First-principles data

rhombohedral In₅PAsSb₃ (R3m) | DFT-LDA | ΔE_f: -0.09 eV atom⁻¹
tetragonal KRbAl₂O₄ (I-4) | MS1 | ΔE_f: -2.69 eV atom⁻¹
Pb4SSeTe2 (R3m) | r2SCAN+rVV10+SOC | ΔE_f: -0.48 eV atom⁻¹
cubic La₃SnO (Pm-3m) | SCAN | ΔE_f: -1.73 eV atom⁻¹
YCuSn (P4/nmm) | WC (remark: doubtful: it includes the strain energy of another functional's geometry) | ΔE_f: -0.64 eV atom⁻¹
monoclinic MgBiS₂I (C2/m) | PET-MAD-S 1.6 (machine-learned potential) | ΔE_f: -1.00 eV atom⁻¹
monoclinic MgCu₂SiS₂Te₂ (C2) | optB88-vdW | ΔE_f: -0.50 eV atom⁻¹
tetragonal Cu₂InAuSn₂ (P-4m2) | BLYP | ΔE_f: 0.01 eV atom⁻¹
MgZn2WO6 (R3) | AM05 (remark: doubtful: it includes the strain energy of another functional's geometry) | ΔE_f: -2.01 eV atom⁻¹
tetragonal SbAsO₄ (I4₁/a) | r2SCAN meta-GGA | ΔE_f: -1.26 eV atom⁻¹
rhombohedral Sr₄SnSe₅ (R-3m) | HSE06 hybrid DFT | ΔE_f: -1.87 eV atom⁻¹
rhombohedral RbIBr₂ (R-3m) | MS1 | ΔE_f: -1.09 eV atom⁻¹